{"formula": "excess nitrogen atom in a-Ti₄₂Si₈N₅₀", "case": "average over structural realizations", "xc": "r2SCAN", "remark": "not checked against measurements; exchange with the host's own atoms wasn't searched, and may be easier; a learned potential made the glass", "zero-point correction to the activation energy of permeation (from N2 gas) [eV]": -0.01}
{"formula": "excess oxygen atom in a-Ta₄N", "case": "average over structural realizations", "xc": "r2SCAN", "remark": "not checked against measurements; a learned potential made the glass", "zero-point correction to the activation energy of permeation (from triplet O2 gas) [eV]": 0.01}
{"formula": "excess fluorine atom in a-W₂N", "case": "average over structural realizations", "xc": "r2SCAN", "remark": "not checked against measurements; a cell of the glass isn't fully settled; leaves out a cell with no converged saddle; a learned potential made the glass", "zero-point correction to the activation energy of permeation (from F2 gas) [eV]": 0.02}
{"formula": "excess oxygen atom in a-Ta₂N", "case": "average over structural realizations", "xc": "r2SCAN", "remark": "not checked against measurements; a learned potential made the glass", "zero-point correction to the activation energy of permeation (from triplet O2 gas) [eV]": 0.02}
{"formula": "excess fluorine atom in a-Ru₅₀Ta₅₀", "case": "average over structural realizations", "xc": "r2SCAN", "remark": "not checked against measurements; a saddle's energy may be too low, if the glass itself settled; a learned potential made the glass", "zero-point correction to the activation energy of permeation (from F2 gas) [eV]": 0.02, "zero-point correction to the activation energy of diffusion [eV]": -0.01}
{"formula": "excess chlorine atom in a-Ta₂N", "case": "average over structural realizations", "xc": "r2SCAN", "remark": "not checked against measurements; a saddle's energy may be too low, if the glass itself settled; an unconverged hop may be higher; a cell of the glass isn't fully settled; a learned potential made the glass", "zero-point correction to the activation energy of permeation (from Cl2 gas) [eV]": 0.03}
{"formula": "excess oxygen atom in a-Ta₅₀N₃₂O₁₈", "case": "average over structural realizations", "xc": "r2SCAN", "remark": "not checked against measurements; the chain of hops may not join up in DFT; exchange with the host's own atoms wasn't searched, and may be easier; a learned potential made the glass", "zero-point correction to the activation energy of permeation (from triplet O2 gas) [eV]": 0.02, "zero-point correction to the activation energy of diffusion [eV]": -0.02}